DFT results

DFT-r2SCAN run on Co4Ge4Zr3 (space group Immm, #71), (001) in-plane biaxial strain of -1.6% finished: distance from Ge to its farthest first-shell neighbor = 2.844 Å, out-of-plane strain ε⊥ for the (001) orientation = 1.008 %
DFT-r2SCAN run on C49 Ge2Hf finished: distance from Ge to its farthest first-shell neighbor = 2.865 Å
DFT-r2SCAN run on Bi2GeO5 (space group Cmc2_1, #36), (100) in-plane biaxial strain of -0.75% finished: distance from Ge to its farthest first-shell neighbor = 1.796 Å, out-of-plane strain ε⊥ for the (100) orientation = 0.544 %
DFT-r2SCAN run on Si4C3Ge (space group Pmm2) finished: distance from Ge to its farthest first-shell neighbor = 2.336 Å
DFT-r2SCAN run on GeTe2 (space group Fdd2, #43), (001) in-plane biaxial strain of +1.5% finished: distance from Ge to its farthest first-shell neighbor = 2.618 Å, out-of-plane strain ε⊥ for the (001) orientation = -1.351 %
DFT-HSE06 run on Si2SnGe (space group Cc), +1% uniaxial strain along [001] finished: distance from Ge to its farthest first-shell neighbor = 2.644 Å, mean lateral strain ε_lat = -0.202 %
DFT-r2SCAN run on GeV5 (space group Cmmm, #65), 5 GPa finished: distance from Ge to its farthest first-shell neighbor = 3.113 Å, relative volume change = -2.407 %
r2SCAN+D3(BJ) run on Ge2SSe3 (space group Cm), -2.4% biaxial strain in the (001) plane finished: distance from Ge to its farthest first-shell neighbor = 2.357 Å, out-of-plane strain ε⊥ for the (001) orientation = 0.935 %
DFT-r2SCAN run on CGe3Si2Sn2 (space group Amm2, #38), 8 GPa finished: distance from Ge to its farthest first-shell neighbor = 2.533 Å, relative volume change = -8.299 %
DFT-r2SCAN run on Cu2GeS2Se (space group Imm2, #44) finished: distance from Ge to its farthest first-shell neighbor = 2.463 Å
DFT-r2SCAN run on Ge2Sn4SiC (space group Amm2), +1.6% uniaxial strain along [100] finished: distance from Ge to its farthest first-shell neighbor = 2.069 Å, mean lateral strain ε_lat = -0.389 %
DFT-r2SCAN run on GeSn4C (space group Cm), at 4.5 GPa finished: distance from Ge to its farthest first-shell neighbor = 1.959 Å, relative volume change = -6.094 %
DFT-r2SCAN run on TiNiGe (space group Pnma) finished: distance from Ge to its farthest first-shell neighbor = 2.677 Å
DFT-HSE06 run on Ba4SiGeO8 (space group Pmn21) finished: distance from Ge to its farthest first-shell neighbor = 1.770 Å
DFT-r2SCAN run on SrGeP2O8 (space group C2/m), +1% uniaxial strain along [010] finished: distance from Ge to its farthest first-shell neighbor = 1.900 Å, mean lateral strain ε_lat = -0.363 %
DFT-r2SCAN run on CrB-type GeY (space group Cmcm, #63), (001) in-plane biaxial strain of -0.8% finished: distance from Ge to its farthest first-shell neighbor = 3.187 Å, out-of-plane strain ε⊥ for the (001) orientation = 0.499 %
DFT-r2SCAN run on ordered Sn0.5Ge0.5 (space group C2/m, #12), 8 GPa finished: distance from Ge to its farthest first-shell neighbor = 2.562 Å, relative volume change = -10.70 %
DFT-r2SCAN run on CdGeO4Pb (space group Pmc2_1, #26), (100) in-plane biaxial strain of +1.6% finished: distance from Ge to its farthest first-shell neighbor = 2.007 Å, out-of-plane strain ε⊥ for the (100) orientation = -0.981 %
DFT-r2SCAN run on Sn3SiGe4 (space group Cm), -3% uniaxial strain along [001] finished: distance from Ge to its farthest first-shell neighbor = 2.656 Å, mean lateral strain ε_lat = 0.781 %
DFT-HSE06 run on ordered Ge0.3Si0.7 (space group Imm2, #44), uniaxially strained by -0.5% along [010] finished: distance from Ge to its farthest first-shell neighbor = 2.432 Å, mean lateral strain ε_lat = 0.099 %
DFT-PBEsol run on ordered GeS0.5Te0.5 (space group Cm, #8), (100) in-plane biaxial strain of +0.5% finished: distance from Ge to its farthest first-shell neighbor = 3.132 Å, out-of-plane strain ε⊥ for the (100) orientation = -0.533 %
DFT-PBEsol run on ordered Sn0.5Ge0.5S0.75Se0.25 (space group Cm, #8) (remark: doubtful) finished: distance from Ge to its farthest first-shell neighbor = 3.137 Å
DFT-r2SCAN run on Ge5Sn (space group Imm2, #44), (010) in-plane biaxial strain of +1.5% finished: distance from Ge to its farthest first-shell neighbor = 2.659 Å, out-of-plane strain ε⊥ for the (010) orientation = -0.607 %
DFT-r2SCAN run on CaGe (space group Cmcm), -1.5% biaxial strain in the (001) plane finished: distance from Ge to its farthest first-shell neighbor = 2.583 Å, out-of-plane strain ε⊥ for the (001) orientation = 0.719 %